Simulation summary

Compound; Space group; Functional; Result
TiTaC₂; R3̄m; r²SCAN; "a-axis plasma energy 6.3 eV; ħω_p,c 6.5 eV"
SrNiIn₄; Cmcm; r²SCAN; "free-carrier plasma frequency 4.9 eV; ⟨v_F²⟩^(1/2) 0.77 ×10⁶ m/s; total density of states at EF (spin up + spin down) 0.37 per eV per atom; λep 0.35; electron–phonon transport coupling constant λtr 0.35; phonon energy ħω where cumulative λtr(ω) reaches λtr/2 9.8 meV"
TaW; Cmmm; PBEsol+SOC; "free-carrier plasma frequency 7.6 eV; ⟨v_F²⟩^(1/2) 0.69 ×10⁶ m/s; total density of states at EF (spin up + spin down) 0.78 per eV per atom; λep 0.38; electron–phonon transport coupling constant λtr 0.36; phonon energy ħω where cumulative λtr(ω) reaches λtr/2 18 meV"
LaAlSi₂; P3̄m1; r²SCAN; "free-carrier plasma frequency 3.8 eV; ⟨v_F²⟩^(1/2) 0.65 ×10⁶ m/s; total density of states at EF (spin up + spin down) 0.28 per eV per atom; λep 0.39; electron–phonon transport coupling constant λtr 0.39; phonon energy ħω where cumulative λtr(ω) reaches λtr/2 23 meV"
SmRhSn; P6̄2m; r²SCAN; "a-axis plasma energy 2.8 eV; ħω_p,c 4.1 eV"
L10 NbIr; -; PBEsol+SOC; "free-carrier plasma frequency 7.7 eV; ⟨v_F²⟩^(1/2) 0.65 ×10⁶ m/s; total density of states at EF (spin up + spin down) 0.81 per eV per atom; λep 0.88; electron–phonon transport coupling constant λtr 0.92; phonon energy ħω where cumulative λtr(ω) reaches λtr/2 13 meV"
TiTa₃C₄; Pm3̄m; r²SCAN; "free-carrier plasma frequency 7.3 eV; ⟨v_F²⟩^(1/2) 0.87 ×10⁶ m/s; logarithmic average phonon frequency ω_log 26 meV; root-mean-square phonon energy ħω_2 weighted by electron–phonon coupling 42 meV; EPC constant λ × second moment of the phonon energy ⟨ω²⟩ 1100 meV²; phonon energy at which the cumulative electron-phonon coupling λ(ω) reaches half its total 19 meV"
Ta4Nb; I4/m; PBEsol+SOC; "free-carrier plasma frequency 7.6 eV; ⟨v_F²⟩^(1/2) 0.54 ×10⁶ m/s; logarithmic average phonon frequency ω_log 13 meV; root-mean-square phonon energy ħω_2 weighted by electron–phonon coupling 15 meV; EPC constant λ × second moment of the phonon energy ⟨ω²⟩ 220 meV²; phonon energy at which the cumulative electron-phonon coupling λ(ω) reaches half its total 14 meV"
HfAu; P4/nmm; r²SCAN; "free-carrier plasma frequency 4.5 eV; ⟨v_F²⟩^(1/2) 0.57 ×10⁶ m/s; logarithmic average phonon frequency ω_log 12 meV; root-mean-square phonon energy ħω_2 weighted by electron–phonon coupling 14 meV; EPC constant λ × second moment of the phonon energy ⟨ω²⟩ 48 meV²; phonon energy at which the cumulative electron-phonon coupling λ(ω) reaches half its total 12 meV"
Sc₂Mg₂Ag; I4/mmm; r²SCAN; "free-carrier plasma frequency 4.1 eV; ⟨v_F²⟩^(1/2) 0.47 ×10⁶ m/s; total density of states at EF (spin up + spin down) 0.64 per eV per atom; λep 0.39; electron–phonon transport coupling constant λtr 0.45; phonon energy ħω where cumulative λtr(ω) reaches λtr/2 5.8 meV"
permingeatite (Cu₃SbSe₄); -; r²SCAN; "free-carrier plasma frequency 1.8 eV; ⟨v_F²⟩^(1/2) 0.34 ×10⁶ m/s; total density of states at EF (spin up + spin down) 0.24 per eV per atom; λep 0.21; electron–phonon transport coupling constant λtr 0.22; phonon energy ħω where cumulative λtr(ω) reaches λtr/2 9.7 meV"
ThRhSn; P6̄2m; PBEsol+SOC; "a-axis plasma energy 1.6 eV; ħω_p,c 2.8 eV"
L12 Pt₃Zn; Pm3̄m; PBEsol+SOC; "free-carrier plasma frequency 5.2 eV; ⟨v_F²⟩^(1/2) 0.35 ×10⁶ m/s; logarithmic average phonon frequency ω_log 12 meV; root-mean-square phonon energy ħω_2 weighted by electron–phonon coupling 14 meV; EPC constant λ × second moment of the phonon energy ⟨ω²⟩ 110 meV²; phonon energy at which the cumulative electron-phonon coupling λ(ω) reaches half its total 13 meV"
HfRuPtZn; F-43m; PBEsol+SOC; "free-carrier plasma frequency 2.4 eV; ⟨v_F²⟩^(1/2) 0.62 ×10⁶ m/s; logarithmic average phonon frequency ω_log 13 meV; root-mean-square phonon energy ħω_2 weighted by electron–phonon coupling 16 meV; EPC constant λ × second moment of the phonon energy ⟨ω²⟩ 16 meV²; phonon energy at which the cumulative electron-phonon coupling λ(ω) reaches half its total 14 meV"
ThCr2Si2-type BaRh₂As₂; I4/mmm; r²SCAN; "free-carrier plasma frequency 4.1 eV; ⟨v_F²⟩^(1/2) 0.47 ×10⁶ m/s; total density of states at EF (spin up + spin down) 0.63 per eV per atom; λep 0.52; electron–phonon transport coupling constant λtr 0.57; phonon energy ħω where cumulative λtr(ω) reaches λtr/2 13 meV"
ScZrN; P-6m2; r²SCAN; "free-carrier plasma frequency 2.2 eV; ⟨v_F²⟩^(1/2) 0.31 ×10⁶ m/s; logarithmic average phonon frequency ω_log 12 meV; root-mean-square phonon energy ħω_2 weighted by electron–phonon coupling 22 meV; EPC constant λ × second moment of the phonon energy ⟨ω²⟩ 160 meV²; phonon energy at which the cumulative electron-phonon coupling λ(ω) reaches half its total 11 meV"
D022 TiAl₃; -; r²SCAN; "a-axis plasma energy 4.5 eV; ħω_p,c 4.1 eV"
Y₄PdAl; F4̄3m; r²SCAN; "free-carrier plasma frequency 1.6 eV; ⟨v_F²⟩^(1/2) 0.17 ×10⁶ m/s; logarithmic average phonon frequency ω_log 12 meV; root-mean-square phonon energy ħω_2 weighted by electron–phonon coupling 14 meV; EPC constant λ × second moment of the phonon energy ⟨ω²⟩ 100 meV²; phonon energy at which the cumulative electron-phonon coupling λ(ω) reaches half its total 11 meV"
HfZn₂Sn; P4/mmm; r²SCAN; "free-carrier plasma frequency 5.9 eV; ⟨v_F²⟩^(1/2) 0.89 ×10⁶ m/s; logarithmic average phonon frequency ω_log 13 meV; root-mean-square phonon energy ħω_2 weighted by electron–phonon coupling 15 meV; EPC constant λ × second moment of the phonon energy ⟨ω²⟩ 75 meV²; phonon energy at which the cumulative electron-phonon coupling λ(ω) reaches half its total 14 meV"
ThRh₂B₂C; I4/mmm; PBEsol+SOC; "free-carrier plasma frequency 4.3 eV; ⟨v_F²⟩^(1/2) 0.68 ×10⁶ m/s; total density of states at EF (spin up + spin down) 0.19 per eV per atom; λep 0.24; electron–phonon transport coupling constant λtr 0.24; phonon energy ħω where cumulative λtr(ω) reaches λtr/2 20 meV"
YNi₆Ge₄; P6̄m2; r²SCAN; "a-axis plasma energy 2.9 eV; ħω_p,c 3.6 eV"
ThGeSe; I4/mmm; PBEsol+SOC; "a-axis plasma energy 4.9 eV; ħω_p,c 1.3 eV"
TbPdGa; Pnma; r²SCAN; "free-carrier plasma frequency 3.8 eV; ⟨v_F²⟩^(1/2) 0.45 ×10⁶ m/s; total density of states at EF (spin up + spin down) 0.53 per eV per atom; λep 0.57; electron–phonon transport coupling constant λtr 0.57; phonon energy ħω where cumulative λtr(ω) reaches λtr/2 9.6 meV"
V₄AuGaC₂; P6̄m2; PBEsol+SOC; "free-carrier plasma frequency 3.3 eV; ⟨v_F²⟩^(1/2) 0.34 ×10⁶ m/s; logarithmic average phonon frequency ω_log 29 meV; root-mean-square phonon energy ħω_2 weighted by electron–phonon coupling 40 meV; EPC constant λ × second moment of the phonon energy ⟨ω²⟩ 340 meV²; phonon energy at which the cumulative electron-phonon coupling λ(ω) reaches half its total 33 meV"
HfCo₂Si₂; I4/mmm; r²SCAN; "free-carrier plasma frequency 4.5 eV; ⟨v_F²⟩^(1/2) 0.51 ×10⁶ m/s; logarithmic average phonon frequency ω_log 22 meV; root-mean-square phonon energy ħω_2 weighted by electron–phonon coupling 30 meV; EPC constant λ × second moment of the phonon energy ⟨ω²⟩ 200 meV²; phonon energy at which the cumulative electron-phonon coupling λ(ω) reaches half its total 19 meV"
Co₃SnGe₂; P6/mmm; r²SCAN; "free-carrier plasma frequency 5.1 eV; ⟨v_F²⟩^(1/2) 0.66 ×10⁶ m/s; total density of states at EF (spin up + spin down) 0.32 per eV per atom; λep 0.25; electron–phonon transport coupling constant λtr 0.21; phonon energy ħω where cumulative λtr(ω) reaches λtr/2 15 meV"
half-Heusler MgPtSb; -; PBEsol+SOC; "free-carrier plasma frequency 5.7 eV; ⟨v_F²⟩^(1/2) 0.80 ×10⁶ m/s; total density of states at EF (spin up + spin down) 0.40 per eV per atom; λep 0.36; electron–phonon transport coupling constant λtr 0.36; phonon energy ħω where cumulative λtr(ω) reaches λtr/2 12 meV"
C14 CeOs₂; P6₃/mmc; PBEsol+SOC; "free-carrier plasma frequency 2.6 eV; ⟨v_F²⟩^(1/2) 0.20 ×10⁶ m/s; logarithmic average phonon frequency ω_log 9.1 meV; root-mean-square phonon energy ħω_2 weighted by electron–phonon coupling 12 meV; EPC constant λ × second moment of the phonon energy ⟨ω²⟩ 82 meV²; phonon energy at which the cumulative electron-phonon coupling λ(ω) reaches half its total 9.9 meV"
Y₂Ir₂Cu; Immm; r²SCAN; "free-carrier plasma frequency 4.0 eV; ⟨v_F²⟩^(1/2) 0.45 ×10⁶ m/s; total density of states at EF (spin up + spin down) 0.57 per eV per atom; λep 0.47; electron–phonon transport coupling constant λtr 0.49; phonon energy ħω where cumulative λtr(ω) reaches λtr/2 10 meV"
TaIrGa; P6̄2m; r²SCAN; "a-axis plasma energy 2.3 eV; ħω_p,c 4.5 eV"
CuAl2-type Ta2Ni; I4/mcm; r²SCAN; "a-axis plasma energy 3.8 eV; ħω_p,c 4.4 eV"
HfZr₂B₆; P6/mmm; PBEsol+SOC; "free-carrier plasma frequency 4.4 eV; ⟨v_F²⟩^(1/2) 0.91 ×10⁶ m/s; logarithmic average phonon frequency ω_log 43 meV; root-mean-square phonon energy ħω_2 weighted by electron–phonon coupling 57 meV; EPC constant λ × second moment of the phonon energy ⟨ω²⟩ 380 meV²; phonon energy at which the cumulative electron-phonon coupling λ(ω) reaches half its total 34 meV"